At the PBEsol+SOC level, a (010) film of LuNi (about 8 Å thick) shows a density of electronic states g(E) within roughly 0.2 eV on either side of the Fermi level of 0.720 states/eV per atom. According to HISS, orthorhombic Y₂Co₂Zn (100) (No. 71) (6.1-Å-thick slab) has a density of electronic states g(E) within roughly 0.2 eV on either side of the Fermi level of 0.582 states/eV per atom. According to rVV10, monoclinic PtNb₂Se₆ (No. 12) has a density of electronic states g(E) within roughly 0.2 eV on either side of the Fermi level of 0.205 states/eV per atom. At the r²SCAN level, cubic TiMo₂Al (110) (No. 216) (4.4-Å-thick slab) shows a density of electronic states g(E) within roughly 0.2 eV on either side of the Fermi level of 1.015 states/eV per atom. At the HSE06 level, the (110) surface of Fe2CoPd3 (P4/mmm) (11.2 Å film) shows a density of electronic states g(E) within roughly 0.2 eV on either side of the Fermi level of 0.328 states/eV per atom, a spin polarisation of the electronic states near the Fermi level of -39.45 % and a highest spin magnetic moment among all atomic sites of 3.538 Bohr magnetons. According to r²SCAN, cubic MgZrPd₂ (110) (No. 225) (11.4-Å-thick slab) has a density of electronic states g(E) within roughly 0.2 eV on either side of the Fermi level of 0.681 states/eV per atom. At the r2SCAN+SOC level, Ti2Nb2C3N (R-3m) shows a density of electronic states g(E) within roughly 0.2 eV on either side of the Fermi level of 0.328 states/eV per atom. At the HSEsol level, cubic Ca₂PtPd (110) (No. 225) (9.7-Å-thick slab) (remark: doubtful) shows a density of electronic states g(E) within roughly 0.2 eV on either side of the Fermi level of 0.312 states/eV per atom. According to PBEsol, hexagonal Hf₃Ir₂RhAl₃ (101̄0) (No. 189) (6.2-Å-thick slab) has a density of electronic states g(E) within roughly 0.2 eV on either side of the Fermi level of 0.906 states/eV per atom. According to PBEsol, hexagonal U₂Ni₃Al (101̄0) (No. 194) (4.5-Å-thick slab) has a density of electronic states g(E) within roughly 0.2 eV on either side of the Fermi level of 2.147 states/eV per atom, a spin polarisation of the electronic states near the Fermi level of 37.39 % and a highest spin magnetic moment among all atomic sites of 1.639 Bohr magnetons. At the PBEsol level, tetragonal LaNi₂GeSb (110) (No. 129) (4.3-Å-thick slab) shows a density of electronic states g(E) within roughly 0.2 eV on either side of the Fermi level of 0.776 states/eV per atom. According to r²SCAN, rhombohedral Pd₃Au₂In₂Sn (112̄0) (No. 160) (4.4-Å-thick slab) (remark: doubtful) has a density of electronic states g(E) within roughly 0.2 eV on either side of the Fermi level of 0.551 states/eV per atom. At the r²SCAN level, rhombohedral Mg₃Ni₂In₂ (112̄0) (No. 166) (11.2-Å-thick slab) shows a density of electronic states g(E) within roughly 0.2 eV on either side of the Fermi level of 0.426 states/eV per atom. At the r2SCAN-L level, a (100) film of HfAgZn (about 8 Å thick (on the ordered crystal's own axes), with Au for the outermost Ag) shows a density of electronic states g(E) within roughly 0.2 eV on either side of the Fermi level of 0.836 states/eV per atom. At the optB88-vdW level, hexagonal BaIrO₃ (No. 186) shows a density of electronic states g(E) within roughly 0.2 eV on either side of the Fermi level of 0.510 states/eV per atom. According to TASK, tetragonal TiCo₃ (100) (No. 139) (3.6-Å-thick slab) (remark: doubtful) has a density of electronic states g(E) within roughly 0.2 eV on either side of the Fermi level of 0.936 states/eV per atom, a spin polarisation of the electronic states near the Fermi level of -53.91 % and a highest spin magnetic moment among all atomic sites of 1.763 Bohr magnetons. At the r²SCAN level, hexagonal AgNiS₂ (112̄0) (No. 194) (6.6-Å-thick slab) shows a density of electronic states g(E) within roughly 0.2 eV on either side of the Fermi level of 0.632 states/eV per atom. At the SG4 level, trigonal NiBiTe (112̄0) (No. 156) (16.0-Å-thick slab) shows a density of electronic states g(E) within roughly 0.2 eV on either side of the Fermi level of 0.481 states/eV per atom. According to HSE06, orthorhombic Mn₆Co₅Pt (001) (No. 71) (12.1-Å-thick slab) (remark: doubtful: the cells may be in different spin or electronic states, so their differences needn't come from the stated change) has a density of electronic states g(E) within roughly 0.2 eV on either side of the Fermi level of 0.284 states/eV per atom and a spin polarisation of the electronic states near the Fermi level of -19.74 %. At the PBEsol level, tetragonal Zr₄PtGa (100) (No. 97) (6.7-Å-thick slab) shows a density of electronic states g(E) within roughly 0.2 eV on either side of the Fermi level of 0.909 states/eV per atom. At the PBEsol+D3(BJ) level, a thin (100)-oriented layer of CuZn₂Al (roughly 9 angstroms thick, using the ordered phase's crystallographic axes) (remark: doubtful) shows a density of electronic states g(E) within roughly 0.2 eV on either side of the Fermi level of 0.291 states/eV per atom. According to r²SCAN, the (100) surface of MgRh2Ni (I-4m2) (5.6 Å film) (remark: doubtful) has a density of electronic states g(E) within roughly 0.2 eV on either side of the Fermi level of 1.298 states/eV per atom. At the rMS-RPBEl level, tetragonal TiRhCu₂ (100) (No. 139) (7.1-Å-thick slab) shows a density of electronic states g(E) within roughly 0.2 eV on either side of the Fermi level of 0.628 states/eV per atom. According to LDA, the (10-10) surface of RhB (P63/mmc) (5.8 Å film) has a density of electronic states g(E) within roughly 0.2 eV on either side of the Fermi level of 0.236 states/eV per atom.